Computed values

When fluorine substituting for oxygen in amorphous indium zinc oxide with In:Zn = 1:5 is calculated with r2SCAN (remark: a learned potential made the glass; not checked against measurements; the sites that gave a value needn't be typical; some of the neutral vacancies are shallow in r2SCAN, and may ionise in a larger cell), the standard deviation over sites of the Fermi level, counted upwards from the conduction band minimum, at which the ion takes two electrons and parts into a neutral O vacancy and a distant ion (charge +1) is 0.23 eV.

We ran G0W0@ωB97X-D3(BJ)//ωB97X-D3(BJ) on gaseous TaCl4(NSi2H6) (name: tetrachloro(disilylamido)tantalum) (remark: not checked against measurements) and found that its negative of the energy of occupied level 7 relative to vacuum, counted from the highest, degenerate levels grouped is 13.1 eV, its negative of the energy of occupied level 8 relative to vacuum, counted from the highest, degenerate levels grouped is 13.2 eV, its negative of the energy of occupied level 9 relative to vacuum, counted from the highest, degenerate levels grouped is 13.4 eV, its negative of the energy of occupied level 10 relative to vacuum, counted from the highest, degenerate levels grouped is 13.6 eV, its negative of the energy of occupied level 11 relative to vacuum, counted from the highest, degenerate levels grouped is 14.0 eV and its negative of the energy of occupied level 12 relative to vacuum, counted from the highest, degenerate levels grouped is 14.3 eV.

We ran r²SCAN+rVV10//rev-vdW-DF2 on the reaction Ru(acac)2* → Ru(acac)* + acac* on Al-terminated RuAl(100) precovered with 7.4 Al per nm² (1.61 nm² cell, acac: acetylacetonate) (remark: the same calculation in rev-vdW-DF2 missed its lab check on clean surfaces' barriers; the clean surface was searched harder than the layer; it binds differently on the clean surface; the clean surface's cell may differ in width) and found that its ΔETS relative to the clean surface (gas-phase reference for both) is -0.78 eV.

When the aqueous equilibrium [Au(H2O)2]⁺ + Br⁻ ⇌ [AuBr(H2O)] + H2O is calculated with ωB97M-V/SMD//B3LYP-D4 with 12 explicit outer waters plus a DLPNO-CCSD(T) correction found without them (remark: the same calculation in ωB97M-V/SMD missed its lab check; the method's mean absolute error on like measurements is 2.3 log units), the log10 of the association constant at 25 °C is 12.3.

We ran r²SCAN on HSE06 geometries on a complex of a P dopant on a C site and a Mg dopant on a Si site in 4H-SiC (space group P63mc, hexagonal) (4H polytype, charge 0, spin 1/2, on the quasi-cubic site of C and the quasi-cubic site of Si, about Cs symmetry, nucleus: Si with 4 C at 1.87 to 1.91 Å, 1.88 Å from the atom with the most spin) (remark: the isotropic part lacks core polarization) and found that its ²⁹Si Fermi contact term is 24.0 MHz and its anisotropic HF interaction constant b for ²⁹Si (defined by A∥ = a + 2b) is -0.71 MHz.

We ran HSE06 on a C vacancy near the interface of SiO2 on the polar faces of 4H-SiC (model 3) (1.2 Å into the 4H-SiC from interface 1, the Si face, (0001), of 4H-SiC against SiO2, at a site bonded to 4 Si, Fermi level at the VBM of 4H-SiC, against graphite) (remark: one site in one model; the defect moves or rebonds away from this site; not checked against measurements) and found that its defect formation energy E_f for q = +2 is 1.51 eV and its defect formation energy E_f for q = +1 is 3.02 eV.

We ran B3LYP-D4/C-PCM on the reaction intermediate of aqueous Hf–N bond cleavage by HF in HfF3-NH2, a molecular cluster representing the oxidized surface of Hf nitride (3 further explicit waters, etchant at 1 mol/L, a path on which the metal first binds the new group; at this point: with the bond whole and a new group other than water on the metal) and found that its Hf(central)–N(leaving) bond length is 2.368 angstrom, its length of the new Hf-O bond is 2.222 angstrom and its angle between the newly bound group and the leaving group at the reaction center is 85 deg.

When the reactant complex of the gas-phase oxidative addition Rh(hfac)(CO) + HCl → RhH(hfac)Cl(CO) (singlet; hfac: hexafluoroacetylacetonate) is calculated with ωB97X-D3(BJ), the entropy change from the isolated reactants at 298 K and 1 bar is -141.4 J/(mol K) and the Hirshfeld charge of the first reactant fragment is -0.21 e.

When one impact of a neutral 50 eV Ar atom on hydroxylated monoclinic HfO2(-111), with 2.3 terminal OH, 2.3 bridging OH and 2.3 H2O per nm² (incident along the normal, on a line that passes 1.16 Å from H 0.2 Å above the top and 1.18 Å from O 0.3 Å below the top, slab at 0 K) is calculated with r²SCAN+rVV10 on r²SCAN geometries (remark: not checked against measurements; a longer run might end differently; one trajectory, not a mean), the permanent energy change of the relaxed substrate and any sputtered or scattered species at rest, referenced to the unbombarded substrate and free projectile is 1.11 eV.

When an O atom (bonded to 2 Ga and 1 Zn; 3.23 Å from the defect) (the higher in coupling of 2 such) at an O vacancy with one H 2.4 Å away (charge -1; as H on metal; the missing O was bonded to 1 Ga and 2 Zn; the metals nearest to the vacant site are Ga at 1.4 Å, Zn at 1.6 Å, Zn at 1.7 Å, Ga at 3.3 Å and Ga at 3.4 Å) in amorphous Ga-Zn oxide (Ga:Zn = 1:1) is calculated with HSE06 on r²SCAN geometries (remark: such values missed their lab check; a learned potential made the glass; metals trap two of the electrons; the sign means little, as η is near 1), the ¹⁷O C_Q is 5.79 MHz.

When substitutional Li on the Ru site in amorphous Ru50Zr50 (site average) is calculated with RPBE on r²SCAN geometries (remark: not checked against measurements; a learned potential made the glass), the substitutional formation energy referenced to bulk Li and bulk Ru is 0.87 eV.

We ran optB88-vdW//rev-vdW-DF2 on the reaction Al(CH3CH(CH2)CH3)3Cl* + Cu* → Al(CH3CH(CH2)CH3)2Cl* + Cu(CH3CH(CH2)CH3)* on Al/Cu-terminated θ-CuAl2(101) (remark: this method puts whole depositions too far uphill; a bond is so stretched that an adsorbate may be little more than its pieces) and found that its ΔEr (each adsorbed species calculated separately) is -0.46 eV.

When nitrogen on the oxygen site near the interface of a-Al2O3 on a-InGaZnO4 (d = 5.2 Å from interface 2 into a-Al2O3, local coordination 3 × Al) is calculated with TASK (remark: one site in one model; a metastable level in HSE06; a nearby site is lower; a lower state of another sort isn't counted; includes a wider rearrangement of the stack; not converged with the cell's size; an unsure charge correction; the same calculation in HSE06 missed its lab check), the Et − Ev (+4/+3), a-InGaZnO4 is 2.32 eV.

We ran PBEsol on the band of the skeletal bend at Al bonded to four O (the lower in wavenumber of 2 such; 4 modes per cell) at the reacting site after the step O-AlMe(OiPr)* + H2O → O-Al(OH)(OiPr)* + CH4 (earlier: AlMe2(OiPr) monomer binds at O-H and loses Me as CH4) on amorphous InGaZnO4 surface with 6.9 OH groups per nm² (in-plane cell area of 1.2 nm²) (remark: not checked against measurements; one small patch, and a learned potential made the glass; the product may have lower forms) and found that its absolute IR intensity A per cell (E-field perpendicular to the surface) is 24 km/mol.

We ran r²SCAN on HSE06 geometries on Ga on Al's site next to N on O's site in alpha-Al2O3 (space group R-3c) (charge 0, spin 1/2, about C1 symmetry, nucleus: Al with 5 O at 1.86 to 2.00 Å and 1 N at 1.89 Å, 1.89 Å from the atom with the most spin) (remark: the isotropic part lacks core polarization) and found that its a_iso(²⁷Al) is -23.7 MHz and its ²⁷Al anisotropic hyperfine constant b (A∥ = a + 2b) is 1.23 MHz.

We ran HSE06 on a complex of a P dopant on a N site and a Fe dopant on a Ga site in GaN (charge 0, spin 5/2, about C3v symmetry, nucleus: Ga with 4 N at 1.93 to 1.96 Å, 2.94 Å from the atom with the most spin, mean of 3 alike) (remark: the isotropic part lacks core polarization) and found that its ⁶⁹Ga A-tensor eigenvalue of least magnitude is 5.22 MHz, its gallium-69 hyperfine parameter along the principal axis of second-strongest coupling is 6.16 MHz and its ⁶⁹Ga A-tensor eigenvalue of largest magnitude is 8.33 MHz.